Calculated properties

## Se vacancy near the interface of amorphous HfO2 on monolayer WSe2, in monolayer WSe2, 1.6 Å from interface 2, coordinated by 3 W
r2SCAN+rVV10 results
remark: one site in one model; shallow levels aren't counted
stable charge state with the Fermi level at the VBM of monolayer WSe2: 0.00 e
equilibrium charge state (E_F at the 1L-WSe2 CBM): -1 e